First-principles data

Q: What does r2SCAN give for intermetallic PtIr$_{2}$Cu$_{3}$ [P-6m2] ((0001) biaxial strain, ε = +0.75%)?
A: The volume per atom is 13.5 Å³/atom.

Q: What does PBEsol give for Hg$_{4}$S$_{3}$Se [I4/mmm]?
A: The volume per atom is 20.9 Å³/atom.

Task: estimate the DD-r2SCANH result for the lutetium gallium aluminum phosphide LuGa$_{3}$Al$_{2}$P$_{6}$ [P3m1].
Answer: calculated energy band gap 1.90 eV

Task: estimate the MACE-MPA-0 (machine-learned potential) result for Pb$_{2}$MgSSe$_{2}$ [P-3m1].
Answer: frequency of the lowest Γ-point optical mode (negative values denote imaginary frequencies) 42.44 1/cm

Q: What does r2SCAN give for intermetallic VCo$_{3}$Al$_{2}$ [P4/mmm] (+2.4% uniaxial strain parallel to [001])?
A: The DOS within ~0.2 eV of E$_{F}$ is 0.550 states/eV per atom, the spin polarisation in the vicinity of the Fermi level is 73.47 %, the largest on-site spin moment is 1.065 Bohr magnetons, the strain energy is 2.872 meV/atom and the uniaxial tensile stress (negative in compression) is 3.760 GPa.

Q: What does PET-OMat-S (machine-learned potential) give for the zinc zirconium nitride ZnZr$_{2}$N [R-3m]?
A: The formation energy per atom is -1.03 eV/atom.

Q: What does HSE06 give for Al$_{2}$BeTe$_{3}$Se [P1] (+1.5% uniaxial strain parallel to [100])?
A: The calculated energy band gap is 2.45 eV.

Q: What does TASK give for the beryllium magnesium sulfide BeMg$_{4}$S$_{5}$ [I-4m2]?
A: The electron band mass is 0.49 m_0.